First-principles data

Sc6TiS8 (space group Fm-3m) by DFT-r2SCAN => DOS(EF) 0.41 per eV per atom
CoPtGe2 (space group P21/m) by DFT-r2SCAN => DOS(EF) 0.19 per eV per atom
VMnIr2 (space group Pmm2) by DFT-r2SCAN => DOS(EF) 0.66 per eV per atom
manganese rhodium phosphide MnRhP (space group Pnma, orthorhombic) by DFT-r2SCAN => DOS(EF) 0.36 per eV per atom
Ca2Pt9Ga6 (space group P6/mmm) by DFT-r2SCAN => DOS(EF) 0.33 per eV per atom
Ag3OsI2Br6 (space group C2/m) by r2SCAN+rVV10 => DOS(EF) 0.20 per eV per atom
barium bismuth oxide Ba3BiO6 (space group P21/c, monoclinic) by DFT-r2SCAN => DOS(EF) 0.39 per eV per atom
barium gallium zirconium selenide Ba2GaZrSe5 (space group Cmc21, orthorhombic) by r2SCAN+rVV10 => DOS(EF) 0.23 per eV per atom